HfTe<sub>3</sub> (hafnium tritelluride) in P2<sub>1</sub>/m
functional: r2SCAN+rVV10
resistivity times mean free path along worst axis: 321 ×10⁻¹⁶ Ω m²

Th<sub>5</sub>GeSb<sub>4</sub> in I4/m
functional: r2SCAN+rVV10
resistivity times mean free path along worst axis: 18.6 ×10⁻¹⁶ Ω m²

Y<sub>4</sub>Sc<sub>3</sub>Rh<sub>2</sub> in C2/m
functional: r2SCAN meta-GGA
resistivity times mean free path along worst axis: 43.8 ×10⁻¹⁶ Ω m²
spin polarisation of current: -9 %

MnRuSn<sub>4</sub> in I4/mcm
functional: r2SCAN meta-GGA
resistivity times mean free path along worst axis: 123 ×10⁻¹⁶ Ω m²

Ti3VNi12 in P4/mmm
functional: r2SCAN meta-GGA
resistivity times mean free path along worst axis: 55.6 ×10⁻¹⁶ Ω m²
spin polarisation of current: -14 %

CuTeSe<sub>3</sub> in P-1
functional: r2SCAN+rVV10
resistivity times mean free path along worst axis: 147 ×10⁻¹⁶ Ω m²

Sc<sub>5</sub>Al<sub>2</sub>Bi in I4/mcm
functional: r2SCAN meta-GGA
resistivity times mean free path along worst axis: 35.5 ×10⁻¹⁶ Ω m²

Sc3MgO in Cm
functional: r2SCAN meta-GGA
resistivity times mean free path along worst axis: 46.4 ×10⁻¹⁶ Ω m²
spin polarisation of current: -1 %

Sr3CaIr2O9 in P21/c
functional: r2SCAN meta-GGA
resistivity times mean free path along worst axis: 251 ×10⁻¹⁶ Ω m²
spin polarisation of current: -100 %

Y3Ag4Ge2Si2 in Immm
functional: r2SCAN meta-GGA
resistivity times mean free path along worst axis: 68.3 ×10⁻¹⁶ Ω m²

Ca<sub>3</sub>GaAlSn<sub>2</sub> in Imm2
functional: r2SCAN meta-GGA
resistivity times mean free path along worst axis: 181 ×10⁻¹⁶ Ω m²

Ca<sub>2</sub>PdSi in P2<sub>1</sub>/m
functional: r2SCAN meta-GGA
resistivity times mean free path along worst axis: 156 ×10⁻¹⁶ Ω m²

In12Sn6Bi in R-3m
functional: r2SCAN meta-GGA
resistivity times mean free path along worst axis: 20.9 ×10⁻¹⁶ Ω m²

La<sub>12</sub>Al<sub>5</sub>Sn in Immm
functional: r2SCAN meta-GGA
resistivity times mean free path along worst axis: 58.6 ×10⁻¹⁶ Ω m²
spin polarisation of current: 13 %

CaNiPdP<sub>2</sub> in I-4m2
functional: r2SCAN meta-GGA
resistivity times mean free path along worst axis: 15.0 ×10⁻¹⁶ Ω m²

TiMnSi in P-62m
functional: r2SCAN meta-GGA
resistivity times mean free path along worst axis: 53.4 ×10⁻¹⁶ Ω m²
spin polarisation of current: 42 %

Nb<sub>2</sub>IrZn in Pmmm
functional: r2SCAN meta-GGA
resistivity times mean free path along worst axis: 10.7 ×10⁻¹⁶ Ω m²

Mg3Ag2Ga3 in Cmcm
functional: r2SCAN meta-GGA
resistivity times mean free path along worst axis: 16.1 ×10⁻¹⁶ Ω m²

Y<sub>5</sub>Al<sub>2</sub>Ge in I4/mcm
functional: r2SCAN meta-GGA
resistivity times mean free path along worst axis: 47.6 ×10⁻¹⁶ Ω m²
spin polarisation of current: 9 %

Sr<sub>2</sub>Ca<sub>3</sub>As<sub>3</sub> in P6<sub>3</sub>/mcm
functional: r2SCAN+rVV10
resistivity times mean free path along worst axis: 395 ×10⁻¹⁶ Ω m²
spin polarisation of current: 0.0 %

Ag<sub>12</sub>TeO<sub>7</sub> in R-3
functional: r2SCAN meta-GGA
resistivity times mean free path along worst axis: 39.1 ×10⁻¹⁶ Ω m²

YAg3 in Pmmn
functional: r2SCAN meta-GGA
resistivity times mean free path along worst axis: 23.4 ×10⁻¹⁶ Ω m²

Y5As4P in I4/m
functional: r2SCAN meta-GGA
resistivity times mean free path along worst axis: 103 ×10⁻¹⁶ Ω m²

Ti<sub>4</sub>FeCo<sub>5</sub> in P4/mmm
functional: r2SCAN meta-GGA
resistivity times mean free path along worst axis: 14.9 ×10⁻¹⁶ Ω m²
spin polarisation of current: 46 %